[r²SCAN + spin-orbit coupling] RaPb4S5 (space group Immm, no. 71): valence spin splitting = 0.00 meV, valence spin splitting coefficient α = 0.00 eV Å, conduction spin splitting = 0.00 meV, conduction spin splitting coefficient α = 0.00 eV Å
[r²SCAN] CaAu6In (space group Amm2, no. 38): resistivity times mean free path along worst axis = 15.6 ×10⁻¹⁶ Ω m²
[r²SCAN] NiInGa4 (space group P21/m, no. 11): mean Bader charge (Ni) = -0.60 e, mean Bader charge (In) = 0.38 e, mean Bader charge (Ga) = 0.06 e
[HSE] Sb2(PO4)3 (space group R-3): calculated least direct gap = 3.11 eV, calculated band gap with spin-orbit coupling = 1.22 eV
[r²SCAN] TaFe5 (space group F-43m): magnetisation = 1.77 T, spin polarisation at Fermi level = -17 %
[r²SCAN] CuAl2Si2O7F2 (space group Pnma, no. 62): hole mass (along c) = 28 m_e, hole mass (along a) = 40 m_e
[r²SCAN shifted to the HSE06 gap] Ho2(CO3)3 (space group I213): onset of direct absorption at 10 per μm = 8.10 eV, direct absorption at 589 nm = 0.00 per μm, efficiency of an ideal solar cell 0.5 μm thick by direct absorption = 0.0 %
[r²SCAN + spin-orbit coupling] BaAuH2 (space group P21/c, no. 14): valence spin splitting = 0.00 meV, valence spin splitting coefficient α = 0.00 eV Å, conduction spin splitting = 0.00 meV, conduction spin splitting coefficient α = 0.00 eV Å
[r²SCAN+rVV10] Rb3SiS3 (space group C2/m, no. 12): energy above hull = 0.0 meV/atom, cohesive energy = 3.71 eV/atom, density = 3.03 g/cm³
[r²SCAN+U] Fr4NpF10 (space group I4/m, no. 87): nearest neighbours (Np–F) = 2.12 Å, nearest neighbours (Fr–F) = 2.85 Å
[HSE] CsAlPH (space group P63mc, no. 186): calculated least direct gap = 2.93 eV, calculated band gap with spin-orbit coupling = 2.54 eV
[r²SCAN+rVV10] Ba2CuHfSe5 (space group Cmc21): mean Bader charge (Ba) = 1.43 e, mean Bader charge (Cu) = 0.44 e, mean Bader charge (Hf) = 2.11 e, mean Bader charge (Se) = -1.08 e
[r²SCAN+rVV10] Rb4P3 (space group Cmcm, no. 63): calculated least direct gap = 0.38 eV
[r²SCAN+rVV10] AgAuBr4 (space group C2/c, no. 15): calculated least direct gap = 0.82 eV, calculated band gap with spin-orbit coupling = 0.58 eV
[r²SCAN+rVV10] LiBaNpSe3 (space group Cmcm, no. 63), 237Np Mössbauer resonance: isomer shift against NpAl2 (Np) = 23 mm/s
[HSE] clinoenstatite (MgSiO3) (space group P21/c): calculated least direct gap = 6.72 eV, calculated band gap with spin-orbit coupling = 6.72 eV [expt.: MgSiO3 (enstatite, Pbca): band gap 8.8 eV (300 K, normal-incidence specular reflectance)]
[r²SCAN] Nb6CrRh (space group I4/mmm, no. 139): resistivity times mean free path along worst axis = 17.0 ×10⁻¹⁶ Ω m²
[r²SCAN] SrMg5Au2 (space group Immm): shear modulus = 22.0 GPa, Young's modulus = 57.1 GPa, Poisson ratio = 0.30, density = 5.28 g/cm³, hydrostatic bulk modulus = 46.6 GPa, universal anisotropy index = 0.76
[r²SCAN] Pa2O4Te (space group R-3m, no. 166): field gradient Vzz (Te) = 5.52 ×10²¹ V/m², field gradient's asymmetry (Te) = 0.00
[r²SCAN shifted to the HSE06 gap] RbAgIrF6 (space group C2, no. 5): refractive index at long wavelengths = 1.57, electronic permittivity = 2.46, refractive index at 589 nm = 1.83, birefringence at long wavelengths = 0.137, birefringence at 589 nm = 0.488, onset of direct absorption at 1 per μm = 2.15 eV
[r²SCAN] Heusler LuCu2In: reflectance (450 nm) = 40 %, reflectance (550 nm) = 55 %, reflectance (633 nm) = 53 %, reflectance (650 nm) = 54 %
[r²SCAN] cesium lithium molybdate (CsLiMoO4) (space group P63, no. 173): distance to the next valence band = 0.00 eV
[r²SCAN] LuCoGe (space group Pnma, no. 62): quadrupole coupling size (Co) = 60.2 MHz, highest NQR line (Co) = 12.2 MHz, field gradient Vzz (Ge) = -4.14 ×10²¹ V/m², field gradient's asymmetry (Ge) = 0.69, quadrupole coupling size (Ge) = 19.6 MHz, highest NQR line (Ge) = 3.14 MHz
[r²SCAN] Y3Ni7P4 (space group C2/m, no. 12): shear modulus = 83.7 GPa, Young's modulus = 212 GPa, Poisson ratio = 0.26, density = 6.81 g/cm³, hydrostatic bulk modulus = 149 GPa, universal anisotropy index = 0.18